DFT results

Task: estimate the transition-state theory on optB88-vdW//r2SCAN+rVV10 result for the reaction Ru(tmm)(CO)3 → Ru(tmm)(CO)2* + CO* (Ru(tmm)(CO)3 = tricarbonyl(trimethylenemethane)ruthenium) at a full inhibitor layer of butanethiol (bound by BuSH → C4H9S* + ½ H2; 6.1 per nm²) on bare W(110) (1.48 nm² cell, gas at 10 Pa) (remark: not checked against measurements; from a constrained structure, not a true saddle; the inhibitors move aside, over an unknown barrier; the top may be a constrained point on the way into the layer; with estimated vibrations).
Answer: log10 of the surface reaction rate constant relative to the adsorbed state, k in s⁻¹, T = 250 °C -48.7

Task: estimate the transition-state theory on optB88-vdW//r2SCAN+rVV10 result for the reaction RuO4 → RuO3* + O* at a full inhibitor layer of octylphosphonic acid (bound by OctPO3H2 → PC8H18O3* + ½ H2; 5.7 per nm²) on Ru (0001), bare (1.57 nm² cell, gas at 10 Pa) (remark: not checked against measurements; from a constrained structure, not a true saddle; its electronic state is in doubt; the top may be a constrained point on the way into the layer; with estimated vibrations).
Answer: log10 of the surface reaction rate constant relative to the adsorbed state, k in s⁻¹, T = 250 °C -17.8

Q: What does transition-state theory on rev-vdW-DF2//r2SCAN+rVV10 give for the reaction Ru(PhEt)(Et-chd) → Ru(PhEt)* + Et-chd* (Ru(PhEt)(Et-chd) = (1-ethyl-1,4-cyclohexadiene)(ethylbenzene)ruthenium) at a full inhibitor layer of acetylacetone (enol) (bound by Hacac → C5H7O2* + ½ H2; 2.7 per nm²), less one molecule per cell, on Cu (111), bare (1.48 nm² cell, gas at 10 Pa) (remark: not checked against measurements; from a constrained structure, not a true saddle; the inhibitors move aside, over an unknown barrier; the top may be a constrained point on the way into the layer; with estimated vibrations)?
A: The log10 of the surface reaction rate constant relative to the adsorbed state, k in s⁻¹, T = 250 °C is 2.9.

Q: What does transition-state theory on rev-vdW-DF2//r2SCAN+rVV10 give for the reaction [C6H6N]* + GaMe3 → Me* + [C6H6N]GaMe2 (GaMe3 = trimethylgallium) at a full inhibitor layer of aniline (bound by aniline + OH* → C6H6N* + H2O; 4.2 per nm²) on amorphous HfO2 with 6.7 OH/nm² (1.19 nm² cell, gas at 10 Pa) (remark: not checked against measurements; from a constrained structure, not a true saddle; one patch of a glass that a learned potential made; with estimated vibrations)?
A: The log10 of the surface reaction rate constant relative to the adsorbed state, k in s⁻¹, T = 250 °C is -9.5.

Task: estimate the transition-state theory on HSE06-D3(BJ)//r2SCAN+rVV10 result for the reaction O-[C4H12NSi]* + Mo(NMe2)4 → O-Mo(NMe2)3* + [C4H12NSi]NMe2 (Mo(NMe2)4 = tetrakis(dimethylamido)molybdenum) at a full inhibitor layer of bis(dimethylamino)dimethylsilane (bound by SiMe2(NMe2)2 + H* → SiC4H12N* + C2H7N; 2.1 per nm²) on amorphous SiO2 with 4.1 OH/nm² (1.45 nm² cell, gas at 10 Pa) (remark: not checked against measurements; from a constrained structure, not a true saddle; one patch of a glass that a learned potential made; the slab has a lower form; with estimated vibrations).
Answer: log10 of the surface reaction rate constant relative to the adsorbed state, k in s⁻¹, T = 250 °C -20.7

Task: estimate the transition-state theory on rev-vdW-DF2//r2SCAN+rVV10 result for the reaction Ru(tmm)(CO)3 → Ru(tmm)(CO)2* + CO (Ru(tmm)(CO)3 = tricarbonyl(trimethylenemethane)ruthenium) at a full inhibitor layer of aniline (bound by aniline → C6H6N* + H*; 2.7 per nm²) on Al2O3 (amorphous, bare surface) (1.11 nm² cell, gas at 10 Pa) (remark: not checked against measurements; an unconfirmed saddle; one patch of a glass that a learned potential made; with estimated vibrations).
Answer: log10 of the surface reaction rate constant relative to the adsorbed state, k in s⁻¹, T = 250 °C -11.8

Q: What does transition-state theory on optB88-vdW//r2SCAN+rVV10 give for the reaction [CH3O]* + Ru(chd)(CO)3 → [CH3O]Ru(chd)(CO)2* + CO (Ru(chd)(CO)3 = tricarbonyl(1,3-cyclohexadiene)ruthenium) at a full inhibitor layer of trimethoxy(propyl)silane (bound by Si(nPr)(OMe)3 → SiC5H13O2* + CH3O*; 1.7 per nm²), less one molecule per cell, on bare TiN(100) (1.78 nm² cell, gas at 10 Pa) (remark: not checked against measurements; a spectator ligand has slipped on or left its metal; with estimated vibrations)?
A: The log10 of the surface reaction rate constant relative to the adsorbed state, k in s⁻¹, T = 250 °C is -13.7.